Computed values

a free-standing (001) film of 6 cation layers cut from polar orthorhombic (Pca21) Hf0.5Zr0.5O2, polar axis c, Hf and Zr in alternate planes, 1×2 cell, with 2 × (OH⁻ added on the positive face and H⁺ added on the negative face), doped with 2 La for Hf and 1 O vacancy per 53 Å² cell, dopants in the middle layers; r2SCAN on r2SCAN+rVV10 geometries (remark: not checked against measurements; includes a rearrangement of a face; sensitive to the arrangement of H; its sign can depend on which middle layer the dopants took); change on doping in the vacuum-level step (polarization's positive face minus polarization's negative face) -1.24 eV
vacuum-separated ZrO2 (-111) slab containing 6 cation layers and constructed from the monoclinic structure (space group P21/c), with 2 H2O taken up on each face, doped with 1 Ti for Zr per 44 Å² cell, dopants in the outermost cation layer; PBEsol on r2SCAN+rVV10 geometries (remark: not checked against measurements; sensitive to the arrangement of H); change on doping in the vacuum-level step (face near the dopants minus far face) -0.26 eV